Computed values

Formula  System  Functional  Remark  d(C–H) of the reacting pair at the TS [Å]  d(H–Ru) of the reacting pair at the TS [Å]  d(C–Ru) of the reacting pair at the TS [Å]
clean (0001) facet of Ru  reaction Hf(NMe2)4 → C8H23HfN4* + H* (by C-H scission; Hf(NMe2)4 = tetrakis(dimethylamido)hafnium) at a full inhibitor layer of bis(dimethylamino)dimethylsilane (bound by SiMe2(NMe2)2 → SiC6H17N2* + ½ H2; 1.9 per nm²), 1.57 nm² cell  r2SCAN+rVV10  the inhibitors move aside, over an unknown barrier  1.65  2.11  2.49